Calculations on CSi2O6 in C222 with AM05 (remark: doubtful: it includes the strain energy of another functional's geometry) yield an energy of formation of -2.0 eV per atom. With PBEsol, we obtain for Co1 Li2 Ni1 O4 in #12 an energy of formation of -1.5 eV per atom. Calculations on ZrTi3Si4 in Pm with WC (remark: doubtful: it includes the strain energy of another functional's geometry) yield an energy of formation of -0.8 eV per atom. Calculations on C1 Mn6 Pb1 Sn3 in #194 with PBE yield an energy of formation of 0.1 eV per atom. Calculations on Hf2 N5 W2 in #12 with WC (remark: doubtful: it includes the strain energy of another functional's geometry) yield an energy of formation of -1.1 eV per atom. Calculations on ZrCoGe2Si2 in R3m with MACE-MPA-0 (machine-learned potential) yield an energy of formation of -0.3 eV per atom. With PBE, we obtain for Cl1 Cs1 I2 Pb1 in #47 an energy of formation of -1.3 eV per atom. With PBEsol, we obtain for KLaHf2Se6 in P4/mmm an energy of formation of -1.3 eV per atom.